First-principles data

At the transition-state theory on r2SCAN+rVV10 level, tricarbonyl(trimethylenemethane)ruthenium adsorbed on a full inhibitor layer of methanesulfonic acid (bound by MeSO3H → CH3SO3* + ½ H2; 5.7 per nm²) on bare (0001) face of ruthenium (1.57 nm² cell, gas at 10 Pa) (remark: not checked against measurements; with estimated vibrations) shows a log10 of the equilibrium fractional coverage by the intact molecule at 250 °C, ignoring reactions of -10.5.

According to transition-state theory on optB88-vdW//r2SCAN+rVV10, tetrakis(ethylmethylamido)hafnium adsorbed on a full inhibitor layer of acetic acid (bound by AcOH + OH* → C2H3O2* + H2O; 3.4 per nm²), less one molecule per cell, on amorphous SiO2 surface with an OH density of 4.1 nm⁻² (1.45 nm² cell, gas at 10 Pa) (remark: not checked against measurements; one patch of a glass that a learned potential made; the slab has a lower form; with estimated vibrations) has a log10 of the equilibrium fractional coverage by the intact molecule at 250 °C, ignoring reactions of -10.1.

According to transition-state theory on ωB97M-V//r2SCAN+rVV10, benzoic acid adsorbed on amorphous Si3N4 with 4.3 NH2 and 4.3 NH per nm² (1.16 nm² cell, gas at 10 Pa) (remark: not checked against measurements; one patch of a glass that a learned potential made; the slab has a lower form) has a log10 of the equilibrium fractional coverage by the intact molecule at 250 °C, ignoring reactions of -3.5.

At the transition-state theory on r2SCAN+rVV10 level, butanoic acid adsorbed on bare (110) face of tungsten (1.13 nm² cell, gas at 10 Pa) (remark: the adsorbed molecule has a nearly broken bond) shows a log10 of the equilibrium fractional coverage by the intact molecule at 250 °C, ignoring reactions of 0.0.